Computed values

| Compound | Case | Functional | Remark | Result |
|---|---|---|---|---|
| AlH(CH$_3$)$_2$ adsorbate on the aluminum-terminated (100) face of RuAl already covered by 14.9 additional aluminum atoms per square nanometer | slab area 1.07 × 10⁻¹⁴ cm² per cell | optB88-vdW//rev-vdW-DF2 | the same calculation in rev-vdW-DF2 missed its lab check on clean surfaces; the layer is metastable | adsorption energy (negative if bound) -1.51 eV; change in adsorption energy from the clean surface (positive if weaker) 0.47 eV |
| H2 adsorbed on Si-terminated tetragonal WSi2(112) precovered with 4.8 CH per nm² | 1.24 nm² cell | optB88-vdW//rev-vdW-DF2 | the same calculation in rev-vdW-DF2 missed its lab check on clean surfaces; the surface itself rearranges | adsorption energy (negative if bound) -0.10 eV; change in adsorption energy from the clean surface (positive if weaker) -0.02 eV |
| BF$_3$ adsorbed on single-layer WS$_2$ without a substrate | adsorbed without dissociation, 0.72/nm² | ωB97M-V//r2SCAN+rVV10 | not checked against measurements | adsorption energy (negative if bound) -0.26 eV |
| Ru(CH2CHCH2)2(cod) adsorbed on Ru(0001) precovered with 10.1 H per nm² | 1.59 nm² cell, cod: 1,5-cyclooctadiene | r2SCAN+rVV10//rev-vdW-DF2 | the same calculation in rev-vdW-DF2 missed its lab check on clean surfaces; the search may have missed a lower arrangement of the layer | adsorption energy (negative if bound) -1.63 eV |